- rhombohedral Ti<sub>3</sub>Mo<sub>18</sub>Re<sub>6</sub>Se<sub>32</sub> (space group R3, No. 146): DFT-PBEsol net magnetization 0.0 μB/atom
- monoclinic SrY<sub>2</sub>NiO<sub>5</sub> (space group C2/c, No. 15): r²SCAN+U net magnetization 0.0 μB/atom
- TaCoNiAl (space group F-43m): DFT-r2SCAN net magnetization 0.0 μB/atom
- Li11TiP5 (space group Cm): DFT-r2SCAN net magnetization 0.0 μB/atom